DFT results

SiCl⁺ + NCO⁻ channel in the electron-impact ion-pair dissociation of gas-phase SiCl(NCO) | B2GP-PLYP-D3(BJ)//ωB97X-D3(BJ) (remark: not checked against measurements) | thermochemical threshold E_th(0 K) 8.49 eV
gas-phase dissociative electron attachment e⁻ + AlMe(OAc) → Al(OAc) + CH3⁻ | CCSD(T)//ωB97X-D3(BJ) (remark: not checked against measurements) | thermochemical threshold E_th(0 K) 1.78 eV
electron-induced heterolytic cleavage of gas-phase YBr into the Y cation and the Br anion | CCSD(T)//ωB97X-D3(BJ) (remark: not checked against measurements; a ground state's spin is unsure) | thermochemical threshold E_th(0 K) 7.43 eV
gas-phase dissociative ionization e⁻ + GeH3(OiPr) → GeH3⁺ + OiPr + 2 e⁻ | r2SCAN-D4//ωB97X-D3(BJ) (remark: not checked against measurements) | thermochemical threshold E_th(0 K) 11.65 eV
dissociative electron attachment to gas-phase TaCl2 yielding TaCl⁻ + Cl | PBE0-D3(BJ)//ωB97X-D3(BJ) (remark: not checked against measurements; includes a large, rough spin-orbit shift; a ground state's spin is unsure) | thermochemical threshold E_th(0 K) 4.05 eV
the gas-phase dissociative ionization e⁻ + Te(OH)(OiPr) → Te(OH) + OiPr⁺ (rearranged) + 2 e⁻ | B2GP-PLYP-D3(BJ)//ωB97X-D3(BJ) (remark: not checked against measurements) | thermochemical threshold E_th(0 K) 8.08 eV
process IrOBr3(g) + e⁻ → IrBr3(g) + O⁺(g) + 2e⁻ | CCSD(T)//ωB97X-D3(BJ) (remark: not checked against measurements; some of this molecule's thresholds have a large triples correction) | thermochemical threshold E_th(0 K) 17.61 eV
the gas-phase dissociative ionization e⁻ + Ru(EtCp)Me(CO) → Ru(EtCp)(CO)⁺ + CH3 + 2 e⁻ | B2GP-PLYP-D3(BJ)//ωB97X-D3(BJ) (remark: not checked against measurements) | thermochemical threshold E_th(0 K) 8.78 eV
the gas-phase dissociative ionization e⁻ + RuI2(CO) → RuI(CO) + I⁺ + 2 e⁻ | CCSD(T)//ωB97X-D3(BJ) (remark: not checked against measurements; includes a large, rough spin-orbit shift; a ground state's spin is unsure) | thermochemical threshold E_th(0 K) 12.64 eV
the gas-phase dissociative electron attachment e⁻ + Si(NMe2)3(OH) → Si(NMe2)3 + OH⁻ | r2SCAN-D4//ωB97X-D3(BJ) (remark: not checked against measurements) | thermochemical threshold E_th(0 K) 3.83 eV
the gas-phase ion-pair formation e⁻ + WCl5(NHMe2) → WCl5⁻ + HNMe2⁺ + e⁻ | ωB97M-V//ωB97X-D3(BJ) (remark: not checked against measurements) | thermochemical threshold E_th(0 K) 5.98 eV
gas-phase DEA channel Si(CF3)Cl3 + e⁻ → SiCl3 + CF3⁻ | r2SCAN-D4//ωB97X-D3(BJ) (remark: not checked against measurements) | thermochemical threshold E_th(0 K) 1.78 eV